First-principles data

a single Zr adatom on Nb(110); r2SCAN+rVV10; closest Nb separation at the energetically most favourable adsorption site 2.60 Å; height above the topmost atom of the clean surface at the most stable adsorption site 1.96 Å; net atomic charge from Bader analysis at the most stable site 0.40 e; adatom local spin magnetic moment, magnitude, by Hirshfeld analysis at the energetically most favorable site 0.00 μ_B